Bi2Ir2O7 (Fd-3m)
functional: r2SCAN meta-GGA
density: 11.01 g/cm^3
E_compound − E_competing phases: -9 meV atom⁻¹
cohesive energy: 4.63 eV atom⁻¹
electronic density of states at the Fermi level N(E_F): 0.37 per eV per atom

B13C2Na (Imma)
functional: rev-vdW-DF2
density: 2.49 g/cm^3
E_compound − E_competing phases: -58 meV atom⁻¹

GeHf2Os3 (R-3m)
functional: r2SCAN meta-GGA
density: 16.86 g/cm^3
E_compound − E_competing phases: 230 meV atom⁻¹
cohesive energy: 7.19 eV atom⁻¹
electronic density of states at the Fermi level N(E_F): 0.78 per eV per atom

YNi2Si2 (P4/nmm)
functional: r2SCAN meta-GGA
density: 5.95 g/cm^3
E_compound − E_competing phases: -55 meV atom⁻¹
cohesive energy: 5.42 eV atom⁻¹
electronic density of states at the Fermi level N(E_F): 0.50 per eV per atom

Mn5B6 (Cmmm)
functional: r2SCAN meta-GGA
density: 6.24 g/cm^3
E_compound − E_competing phases: 17 meV atom⁻¹
cohesive energy: 5.26 eV atom⁻¹
electronic density of states at the Fermi level N(E_F): 0.29 per eV per atom

BBaCuS7Si2 (P31)
functional: r2SCAN meta-GGA
density: 3.41 g/cm^3
E_compound − E_competing phases: 80 meV atom⁻¹
cohesive energy: 4.44 eV atom⁻¹

C15 HfV2, no spin
functional: r2SCAN meta-GGA
density: 9.61 g/cm^3
cohesive energy: 5.17 eV atom⁻¹
electronic density of states at the Fermi level N(E_F): 2.508 per eV per atom
experimental value: HfV2 (Laves C15, Fd-3m): density 9.3 g/cm³

Ga2P4SnZn (P-42m)
functional: r2SCAN meta-GGA
density: 4.34 g/cm^3
cohesive energy: 3.39 eV atom⁻¹

Mg4Zn4TeS7 (F-43m)
functional: r2SCAN meta-GGA
density: 3.32 g/cm^3
E_compound − E_competing phases: 36 meV atom⁻¹
cohesive energy: 3.47 eV atom⁻¹

Cu2Te6TiTl2Zr (C2/m)
functional: r2SCAN meta-GGA
density: 7.11 g/cm^3
E_compound − E_competing phases: 17 meV atom⁻¹
cohesive energy: 3.60 eV atom⁻¹
electronic density of states at the Fermi level N(E_F): 0.05 per eV per atom

AlHf (R-3m)
functional: r2SCAN meta-GGA
density: 9.24 g/cm^3
E_compound − E_competing phases: 1 meV atom⁻¹
cohesive energy: 5.45 eV atom⁻¹
electronic density of states at the Fermi level N(E_F): 0.33 per eV per atom
experimental value: AlHf (amorphous): density 8.34 g/cm³ (mechanically alloyed powder, hot pressed to full density)

AuInTa6 (P4/mmm)
functional: r2SCAN meta-GGA
density: 15.93 g/cm^3
E_compound − E_competing phases: 75 meV atom⁻¹
cohesive energy: 6.72 eV atom⁻¹
electronic density of states at the Fermi level N(E_F): 0.78 per eV per atom

Ga2Y (P42/mmc)
functional: r2SCAN meta-GGA
density: 6.06 g/cm^3
E_compound − E_competing phases: 7 meV atom⁻¹
cohesive energy: 4.03 eV atom⁻¹
electronic density of states at the Fermi level N(E_F): 0.44 per eV per atom

GaInO6Te (P321)
functional: r2SCAN+rVV10
density: 6.69 g/cm^3
E_compound − E_competing phases: -1 meV atom⁻¹
cohesive energy: 4.51 eV atom⁻¹

Be2F17H4Li2Lu3NNa (R3)
functional: r2SCAN meta-GGA
density: 4.88 g/cm^3
cohesive energy: 5.01 eV atom⁻¹

PaAl3 (P63/mmc)
functional: DFT (PBEsol)
density: 6.77 g/cm^3
E_compound − E_competing phases: -4 meV atom⁻¹
electronic density of states at the Fermi level N(E_F): 1.06 per eV per atom

Al3HfYZr7 (Amm2)
functional: r2SCAN meta-GGA
density: 6.38 g/cm^3
E_compound − E_competing phases: 54 meV atom⁻¹
cohesive energy: 5.35 eV atom⁻¹
electronic density of states at the Fermi level N(E_F): 0.89 per eV per atom

AlHf2Re (P4/mmm)
functional: r2SCAN meta-GGA
density: 13.15 g/cm^3
E_compound − E_competing phases: -15 meV atom⁻¹
cohesive energy: 6.45 eV atom⁻¹
electronic density of states at the Fermi level N(E_F): 0.22 per eV per atom

Lu2Zr4Ga3N3 (Cmcm)
functional: r2SCAN meta-GGA
density: 8.03 g/cm^3
E_compound − E_competing phases: 106 meV atom⁻¹
cohesive energy: 5.81 eV atom⁻¹
electronic density of states at the Fermi level N(E_F): 0.29 per eV per atom

Ca3CdHf4O12 (R3)
functional: r2SCAN meta-GGA
density: 7.05 g/cm^3
E_compound − E_competing phases: 27 meV atom⁻¹
cohesive energy: 6.75 eV atom⁻¹

Hf2LiRh (Fm-3m)
functional: DFT (PBEsol)
density: 11.45 g/cm^3
E_compound − E_competing phases: 128 meV atom⁻¹
electronic density of states at the Fermi level N(E_F): 0.88 per eV per atom

C4NTa5 (I4/m)
functional: r2SCAN meta-GGA
density: 14.54 g/cm^3
E_compound − E_competing phases: 46 meV atom⁻¹
cohesive energy: 8.28 eV atom⁻¹
electronic density of states at the Fermi level N(E_F): 0.31 per eV per atom

B1 hafnium nitride
functional: r2SCAN meta-GGA
density: 13.80 g/cm^3
E_compound − E_competing phases: 39 meV atom⁻¹
cohesive energy: 7.45 eV atom⁻¹
electronic density of states at the Fermi level N(E_F): 0.30 per eV per atom
experimental value: density 13.8 g/cm³ (NaCl type, X-ray density), cohesive energy 371 kcal/mol

B18Os2Re4Sc2Ti13 (Cmmm)
functional: DFT (PBEsol)
density: 8.26 g/cm^3
E_compound − E_competing phases: 53 meV atom⁻¹
electronic density of states at the Fermi level N(E_F): 0.32 per eV per atom

CaCdHf2O6 (R-3)
functional: r2SCAN meta-GGA
density: 7.55 g/cm^3
E_compound − E_competing phases: 25 meV atom⁻¹
cohesive energy: 6.49 eV atom⁻¹

ErHf2Os3 (P4/mmm)
functional: r2SCAN meta-GGA
density: 17.21 g/cm^3
E_compound − E_competing phases: 40 meV atom⁻¹
electronic density of states at the Fermi level N(E_F): 0.28 per eV per atom

BeP2Zn2 (P42/nmc)
functional: r2SCAN meta-GGA
density: 4.07 g/cm^3
E_compound − E_competing phases: 57 meV atom⁻¹
cohesive energy: 2.94 eV atom⁻¹

kesterite CZTS
functional: r2SCAN meta-GGA
density: 4.60 g/cm^3
E_compound − E_competing phases: 2 meV atom⁻¹
cohesive energy: 3.62 eV atom⁻¹
experimental value: density 4.6 g/cm³ (tetragonal)

W2C (Pbcn)
functional: r2SCAN meta-GGA
density: 16.89 g/cm^3
E_compound − E_competing phases: 110 meV atom⁻¹
cohesive energy: 7.86 eV atom⁻¹
electronic density of states at the Fermi level N(E_F): 0.45 per eV per atom
experimental value: W2C (hexagonal): density 17.34 g/cm³ (theoretical density), cohesive energy 8.44 eV per atom (atomization energy from thermochemical data at 298 K)

CLuSiTc2 (Cmcm)
functional: r2SCAN meta-GGA
density: 9.32 g/cm^3
E_compound − E_competing phases: -11 meV atom⁻¹
cohesive energy: 6.40 eV atom⁻¹
electronic density of states at the Fermi level N(E_F): 0.53 per eV per atom

BiSc3 (Pm-3m)
functional: r2SCAN+rVV10
density: 6.04 g/cm^3
E_compound − E_competing phases: 85 meV atom⁻¹
cohesive energy: 4.22 eV atom⁻¹
electronic density of states at the Fermi level N(E_F): 0.70 per eV per atom

HfN3Ta4 (R-3m)
functional: r2SCAN meta-GGA
density: 15.16 g/cm^3
E_compound − E_competing phases: 114 meV atom⁻¹
cohesive energy: 7.71 eV atom⁻¹
electronic density of states at the Fermi level N(E_F): 0.48 per eV per atom